Mn2Sr2OTe2F2 (space group I4/mmm) (uniaxial [110] strain of -1%) was studied in DFT-HSE06, where its computed min. direct gap equals 2.727 eV, its maximum spin magnetic moment on a single atom equals 4.255 μB, its strain-induced change in total energy equals 0.624 meV per atom and its applied uniaxial stress (σ > 0 for tension) equals -0.988 GPa.